Simulation summary

Formula	Space group	System	experimental value	Functional	Remark	Result
W2Pt2AgAu	Imma	-	-	EAM (force field)	-	shear modulus (Hill average) 30.23 GPa; Young's modulus (Hill average) 84.96 GPa; highest zone-centre vibration of the computed cell 170.5 cm⁻¹; energy of mixing from WPtAg and WPtAu in the P4/nmm structure -3.978 meV/atom; Poisson's ratio (Hill average) 0.405; longitudinal speed of sound in a polycrystal 3.248 km/s
Y3AlSe2	Immm	-	-	HSE12s	-	theoretical band gap 0.00 eV
SrYIr4	F-43m	neutral Ir-on-Y antisite, 24-atom cell	-	vdW-DF3-opt1	-	density of states within about 0.4 eV of the Fermi level 0.893 states/eV per atom
BaPdRhGe2	I-4m2	neutral H in an interstitial position, 25-atom host supercell	-	r2SCAN	-	density of states within about 0.4 eV of the Fermi level 0.544 states/eV per atom
Mg2Zn4Se2S3Te	Cm	-	-	PBEsol	-	volume 22.8 Å³/atom
MgZn2Se3(100)	I-4m2	thickness t = 8.1 Å	-	PBEsol+D3	-	ionization potential 6.01 eV
Pd13Sn2	P-1	(100) surface, 9.0 Å film	-	mBEEF	doubtful: it includes the strain energy of another functional's geometry	surface energy 1.35 J/m2
TaW3Mo4	Pmmm	Re atom occupying a W lattice site (site 2 of 2), site fraction 1/12	-	PBEsol	-	density of states within about 0.4 eV of the Fermi level 0.493 states/eV per atom
Sc2Ni6Si	C2/m	-	-	PBEsol	-	formation energy -0.57 eV/atom
chalcopyrite zinc tin arsenide	I-42d	-	band gap = 0.7 eV	HISS	-	theoretical widest gap near the Fermi level 1.173 eV; theoretical gap between filled and empty levels 1.173 eV
ordered Mg0.8Zn0.2Se(100)	I-4m2	thickness t = 4.1 Å	-	r2SCAN	-	ionization potential 6.44 eV
Fe5Al4Si(101)	P4/mmm	thickness t = 5.5 Å	-	r2SCAN	doubtful: it includes the strain energy of another functional's geometry	surface energy 1.93 J/m2
CsLiTeBr4Cl2	C2	-	-	PBEsol	-	formation energy -1.19 eV/atom
FeRhCo2(100)	I-4m2	thickness t = 3.6 Å	-	PBEsol	-	surface energy 2.66 J/m2
Ba2La2Zr3TiN10	I4mm	-	-	PBEsol	-	volume 15.4 Å³/atom
V3Mo3Sb2(10-10)	R32	thickness t = 8.1 Å	-	r2SCAN	-	density of states within about 0.2 eV of the Fermi level 0.781 states/eV per atom
Sc4Co2Cu	R-3m	(10-11) surface, 11.2 Å film	-	SG4	doubtful: it includes the strain energy of another functional's geometry	surface energy 1.73 J/m2
Sn2Se3Te	Pm	-	-	HSE06+D3	-	theoretical smallest direct gap 0.670 eV
Cd3S2O	Cc	-	-	LDA	doubtful: it includes the strain energy of another functional's geometry	formation energy -0.81 eV/atom
wolframite-type magnesium tungstate	P2/c	Re atom occupying a W lattice site, site fraction 1/4	-	HSE06	-	lattice constant a 4.695 Å; lattice constant b 5.683 Å; lattice constant c 4.908 Å; mean distance from the doped site to its 6 nearest neighbours 1.925 Å; change in volume per atom -0.146 %
tin ditelluride(10-10)	P-3m1	thickness t = 11.1 Å	-	HSE06	doubtful: it includes the strain energy of another functional's geometry	surface energy 0.31 J/m2
U2Cu4As5	I4/mmm	(101) surface, 11.7 Å film	-	PBEsol	-	density of states within about 0.2 eV of the Fermi level 1.119 states/eV per atom; spin polarisation near the Fermi level 82.36 %; largest spin moment on one atom 1.969 μB
CaAuZn3	I4mm	(100) surface, 8.1 Å film	-	r2SCAN+SOC	-	density of states within about 0.2 eV of the Fermi level 0.447 states/eV per atom
La3Rh18Ga2Si10	C2	pair arrangement: intermediate	-	SOGGA	doubtful: it includes the strain energy of another functional's geometry	interaction energy of the pair (negative for attraction) 0.004 eV